Computed values

Q: What does r²SCAN+rVV10 give for H2O adsorbed on a full inhibitor layer of (dimethylamino)trimethylsilane (bound by SiMe3(NMe2) + H* → SiC3H9* + C2H7N; 2.7 per nm²) on amorphous Al2O3 with 7.2 OH per nm² (1.11 nm² cell) (remark: one patch of a glass that a learned potential made; the slab has a lower form)?
A: The shortest O–Al distance between the molecule and the surface (O in the molecule, Al in the surface) is 2.28 angstrom, the shortest H–O distance between the molecule and the surface (H in the molecule, O in the surface) is 1.71 angstrom, the maximum relative elongation of the molecule's O–H bonds on adsorption is 4 % and the Bader charge of the adsorbate is -0.04 e.